Q: What does PBEsol give for CoCuSn2 (P-3m1)?
A: The near-Fermi-level density of states (DOS, window half-width ≈ 0.4 eV) is 0.622 states/eV per atom.

Task: estimate the PBE result for v(Al)^0 in CsCl-type RuAl (supercell of 32 atoms).
Answer: near-Fermi-level density of states (DOS, window half-width ≈ 0.4 eV) 0.848 states/eV per atom

Q: What does LDA give for WMoIrCoCu4 (No. 38)?
A: The near-Fermi-level density of states (DOS, window half-width ≈ 0.4 eV) is 0.917 states/eV per atom.

Q: What does AM05 give for Ag(Pt) in Mo6IrPt (No. 200) (1/4 substitution) (remark: doubtful: the average over energy may be far from the value at the Fermi level itself, and can even change the other way)?
A: The near-Fermi-level density of states (DOS, window half-width ≈ 0.4 eV) is 1.071 states/eV per atom.

Q: What does LAK give for Ru(Mo) in LiMoN2 (No. 8) (+2% biaxial strain in the (10-10) plane (indexed on the ordered cell), 25% Ru doping)?
A: The near-Fermi-level density of states (DOS, window half-width ≈ 0.4 eV) is 0.183 states/eV per atom.

Task: estimate the r2SCAN result for InGaPSb (No. 8).
Answer: near-Fermi-level density of states (DOS, window half-width ≈ 0.4 eV) 0.058 states/eV per atom and highest Γ-point phonon frequency of the simulation cell 318.7 cm-1

Task: estimate the r2SCAN result for ZrWAlC (No. 187).
Answer: near-Fermi-level density of states (DOS, window half-width ≈ 0.4 eV) 0.497 states/eV per atom

Q: What does PBEsol give for NiPtCd2Al8 (No. 10)?
A: The near-Fermi-level density of states (DOS, window half-width ≈ 0.4 eV) is 0.316 states/eV per atom and the enthalpy of mixing ΔH_mix from the R-3m end members PtCdAl4 and NiCdAl4 is 2.507 meV per atom.

Task: estimate the PBEsol result for Ru3Pt (No. 187) (ε_biaxial = -1%, strain plane (0001)).
Answer: near-Fermi-level density of states (DOS, window half-width ≈ 0.4 eV) 1.016 states/eV per atom

Task: estimate the PBE result for TaPt3SSe7 (No. 156).
Answer: near-Fermi-level density of states (DOS, window half-width ≈ 0.4 eV) 0.319 states/eV per atom

Q: What does PBEsol give for ZrWSi4 (F222)?
A: The near-Fermi-level density of states (DOS, window half-width ≈ 0.4 eV) is 0.317 states/eV per atom.

Task: estimate the PBE result for δ-MoN (No. 186).
Answer: near-Fermi-level density of states (DOS, window half-width ≈ 0.4 eV) 0.403 states/eV per atom

Task: estimate the PBEsol result for Sc(Hf) in cubic Laves phase HfZn2 (1/8 substitution).
Answer: near-Fermi-level density of states (DOS, window half-width ≈ 0.4 eV) 0.892 states/eV per atom

Task: estimate the PBE result for S substituting for N (next to 1 Al and 3 Ga) in Ga3AlN3P (P3m1) (1 in 12).
Answer: near-Fermi-level density of states (DOS, window half-width ≈ 0.4 eV) 0.086 states/eV per atom

Task: estimate the BLYP result for Te(Sb) (next to 1 Ga and 3 In) in InGa2AsSb2 (No. 156) (1/8 substitution).
Answer: near-Fermi-level density of states (DOS, window half-width ≈ 0.4 eV) 0.109 states/eV per atom

Task: estimate the PBE result for Y2Ti2GeSi (No. 99).
Answer: near-Fermi-level density of states (DOS, window half-width ≈ 0.4 eV) 1.042 states/eV per atom

Q: What does r2SCAN give for CoNiSi4 (No. 59)?
A: The near-Fermi-level density of states (DOS, window half-width ≈ 0.4 eV) is 0.172 states/eV per atom.

Task: estimate the PBEsol result for a neutral Ge-on-Si antisite (next to 1 Ge and 3 Sn) in Sn2GeSi (P3m1) (32-atom cell).
Answer: near-Fermi-level density of states (DOS, window half-width ≈ 0.4 eV) 0.153 states/eV per atom

Q: What does r2SCAN give for Li(In)^0 in Li2AgIn (No. 216) (supercell of 32 atoms)?
A: The near-Fermi-level density of states (DOS, window half-width ≈ 0.4 eV) is 0.303 states/eV per atom.

Q: What does r2SCAN give for Zr2VCoH6 (Amm2)?
A: The near-Fermi-level density of states (DOS, window half-width ≈ 0.4 eV) is 0.316 states/eV per atom, the DOS spin polarization near EF is -29.02 % and the largest local spin magnetic moment μ_spin is 0.981 μB.

Task: estimate the r²SCAN+rVV10 result for CaFeOS (No. 186) (remark: not the ground state).
Answer: near-Fermi-level density of states (DOS, window half-width ≈ 0.4 eV) 0.486 states/eV per atom, DOS spin polarization near EF -99.96 % and largest local spin magnetic moment μ_spin 3.111 μB

Q: What does LDA give for v(Al)^0 (next to 8 Al and 4 Ta) in Ta3Al5 (No. 123) (supercell of 32 atoms)?
A: The near-Fermi-level density of states (DOS, window half-width ≈ 0.4 eV) is 0.413 states/eV per atom.

Q: What does r2SCAN give for Ta(Hf) (site 1 of 2) in Ni3Ti-type HfPd3 (25% Ta doping)?
A: The near-Fermi-level density of states (DOS, window half-width ≈ 0.4 eV) is 0.285 states/eV per atom.

Task: estimate the PW91 result for cubic Laves phase LaRu2.
Answer: near-Fermi-level density of states (DOS, window half-width ≈ 0.4 eV) 1.445 states/eV per atom

Task: estimate the PBE result for Zr2Sc2InGa (No. 187) (remark: doubtful).
Answer: near-Fermi-level density of states (DOS, window half-width ≈ 0.4 eV) 1.352 states/eV per atom

Task: estimate the r²SCAN+rVV10 result for Zr2N (No. 136).
Answer: near-Fermi-level density of states (DOS, window half-width ≈ 0.4 eV) 0.454 states/eV per atom

Task: estimate the PW91 result for As(Si) in TaSi2 (No. 153) (1/18 substitution).
Answer: near-Fermi-level density of states (DOS, window half-width ≈ 0.4 eV) 0.301 states/eV per atom

Task: estimate the r2SCAN result for FeNiB (No. 46).
Answer: near-Fermi-level density of states (DOS, window half-width ≈ 0.4 eV) 0.543 states/eV per atom, DOS spin polarization near EF -54.31 % and largest local spin magnetic moment μ_spin 2.386 μB

Task: estimate the LDA result for SrPbZrRuO6 (No. 82).
Answer: near-Fermi-level density of states (DOS, window half-width ≈ 0.4 eV) 0.355 states/eV per atom, DOS spin polarization near EF -41.30 % and largest local spin magnetic moment μ_spin 1.007 μB

Task: estimate the PBE result for D022 ZrAl3.
Answer: near-Fermi-level density of states (DOS, window half-width ≈ 0.4 eV) 0.360 states/eV per atom

Q: What does PBEsol give for v(C)^0 (next to 6 Ti) in NbTi3C4 (No. 166) (supercell of 32 atoms)?
A: The near-Fermi-level density of states (DOS, window half-width ≈ 0.4 eV) is 0.271 states/eV per atom.

Q: What does PBEsol give for Nb6C5N (No. 162)?
A: The near-Fermi-level density of states (DOS, window half-width ≈ 0.4 eV) is 0.422 states/eV per atom and the enthalpy of mixing ΔH_mix from the P63/mmc end members NbN and NbC is -10.33 meV per atom.